Calculated properties

| formula | symmetry | theory | result |
|---|---|---|---|
| BaMgBr₄ | I4₁/a | r2SCAN + SOC | VB spin splitting 0.00 meV; valence-band spin-splitting coefficient α 0.00 eV Å; magnitude of the conduction-band spin splitting 0.00 meV; spin-splitting coefficient α_CB 0.00 eV Å |
| SnGeSiO₆ | P312 | r2SCAN + SOC | VB spin splitting 0.00 meV; magnitude of the conduction-band spin splitting 0.00 meV |
| Na(H₃PO₄)(HSO₄) | P2₁ | r2SCAN + SOC | VB spin splitting 0.00 meV; magnitude of the conduction-band spin splitting 0.00 meV |
| C₁₂H₁₈N₂O₂ | C2/c | r2SCAN + SOC | VB spin splitting 0.00 meV; valence-band spin-splitting coefficient α 0.00 eV Å; magnitude of the conduction-band spin splitting 0.00 meV; spin-splitting coefficient α_CB 0.00 eV Å |
| Rb2TlGaBr4 | P2/m | r2SCAN + SOC | VB spin splitting 0.00 meV; valence-band spin-splitting coefficient α 0.00 eV Å; magnitude of the conduction-band spin splitting 0.00 meV; spin-splitting coefficient α_CB 0.00 eV Å |
| β-Na₂UO₄ | Pbca | r2SCAN + SOC | VB spin splitting 0.00 meV; valence-band spin-splitting coefficient α 0.00 eV Å; magnitude of the conduction-band spin splitting 0.00 meV; spin-splitting coefficient α_CB 0.00 eV Å |
| double perovskite K₂LiScF₆ | - | r2SCAN + SOC | VB spin splitting 0.00 meV; valence-band spin-splitting coefficient α 0.00 eV Å; spin-orbit split-off energy of the conduction band 0.024 eV; magnitude of the conduction-band spin splitting 0.00 meV; spin-splitting coefficient α_CB 0.00 eV Å |
| C₁₀H₁₂AgN₇O₃ | P-1 | r2SCAN + SOC | VB spin splitting 0.00 meV; valence-band spin-splitting coefficient α 0.00 eV Å; magnitude of the conduction-band spin splitting 0.00 meV; spin-splitting coefficient α_CB 0.00 eV Å |